formula & symmetry & case & method & result \\
\hline
cubic indium monoarsenide (InAs) & F-43m & sheared along [1-10] on (110), cell otherwise free to relax & r2SCAN & effective elastic constant of the slowest sound wave at shear strain γ = 38.5% 1.8 GPa \\
cubic platinum dialuminide (PtAl$_2$) & Fm-3m & C1 (fluorite) structure, balanced biaxial tensile strain in (111), out-of-plane lattice spacing relaxed & r2SCAN & lowest Christoffel eigenvalue ρv² over all propagation directions (6% biaxial strain) 7.5 GPa \\